Computed values

Experiment gives CsH2PO4 (P21/m) a refractive index of 1.524 (at 589 nm, greatest principal value, optical microscopy).
Task: estimate the r2SCAN shifted to the HSE06 gap result for CsH₂PO₄ (P2₁/m).
Answer: refractive index at long wavelengths 1.54, electronic permittivity 2.37, refractive index at 589 nm 1.55, birefringence at long wavelengths 0.026, birefringence at 589 nm 0.026 and Abbe number 81

Q: What does r2SCAN give for CuAg₉ (Cmmm)?
A: The width of hyperbolic range is 0.00 eV and the mean interband ε2 from 800 to 2500 nm is 1.2.

Q: What does r2SCAN give for Ba₂PrPaO₆ (P2₁/c)?
A: The field gradient Vzz (Ba) is -8.91 ×10²¹ V/m², the field gradient's asymmetry (Ba) is 0.02, the quadrupole coupling size (Ba) is 50.9 MHz, the highest NQR line (Ba) is 25.4 MHz, the field gradient Vzz (Pa) is 9.15 ×10²¹ V/m² and the field gradient's asymmetry (Pa) is 0.80.

Q: What does r2SCAN+rVV10 give for C13H19NO2 (Cc)?
A: The nearest neighbours (H–O) is 1.00 Å, the nearest neighbours (C–H) is 1.08 Å, the nearest neighbours (C–O) is 1.35 Å, the nearest neighbours (C–C) is 1.39 Å and the nearest neighbours (C–N) is 1.47 Å.

Task: estimate the r2SCAN result for LiCu(SO₄)(OH) (P2₁/m).
Answer: formation energy -1.5 eV per atom

Task: estimate the r2SCAN result for La₃YTi₄O₁₄ (R3̄m).
Answer: formation energy -3.6 eV per atom

Task: estimate the r2SCAN result for SrIr₂Ga₅ (Immm).
Answer: permittivity at 633 nm (ε1) -1.5 and permittivity at 633 nm (ε2) 17

Task: estimate the r2SCAN result for Y2Pd3PtAl2 (P3m1).
Answer: states at the Fermi level 0.53 per eV per atom

Q: What does r2SCAN+rVV10 give for In₂Pa₂S₅ (Cmce)?
A: The states at Fermi level with spin-orbit coupling is 0.44 per eV per atom.

Q: What does r2SCAN+rVV10 give for Rb₃Ta₂AsS₁₁ (Cc)?
A: The shear modulus is 11.6 GPa, the Young's modulus is 29.3 GPa, the Poisson ratio is 0.26, the density is 3.96 g/cm³, the hydrostatic bulk modulus is 19.4 GPa and the universal anisotropy index is 0.50.

Q: What does r2SCAN give for Mg₃Au₁₂In (P4/mmm)?
A: The unscreened plasma energy of free electrons is 7.21 eV, the least unscreened plasma energy over polarisations is 6.54 eV, the plasmonic quality −ε1/ε2 at 633 nm is 1.4, the sunlight absorbed by an opaque piece is 21 %, the daylight through a 10 nm film is 40 % and the width of hyperbolic range is 0.00 eV.

Task: estimate the r2SCAN result for SrRhCuSb2 (P4/nmm).
Answer: field gradient Vzz (Sr) 2.60 ×10²¹ V/m², field gradient's asymmetry (Sr) 0.00, quadrupole coupling size (Sr) 19.2 MHz, highest NQR line (Sr) 3.20 MHz, field gradient Vzz (Rh) -5.67 ×10²¹ V/m² and field gradient's asymmetry (Rh) 0.00

Q: What does r2SCAN give for HfZrSi4 (Amm2)?
A: The elastic constant (C44) is 116 GPa, the elastic constant (C55) is 112 GPa and the elastic constant (C66) is 126 GPa.

Q: What does HSE06 give for Yb₂WO₆ (P2/c)?
A: The computed band gap is 4.4 eV.

Q: What does r2SCAN+rVV10 shifted to the HSE06 gap give for C10H10Cl4OTi2 (P21/c)?
A: The onset of direct absorption at 1 per μm is 3.40 eV, the computed onset above band gap is 0.01 eV, the onset of direct absorption at 10 per μm is 3.52 eV, the direct absorption at 589 nm is 0.00 per μm and the efficiency of an ideal solar cell 0.5 μm thick by direct absorption is 1.7 %.

Q: What does r2SCAN+rVV10 give for C₆H₁₀Ba₂O₁₂S₂ (P2₁/m)?
A: The electron mass (along a) is 1.8 m_e and the electron mass (along b) is 34 m_e.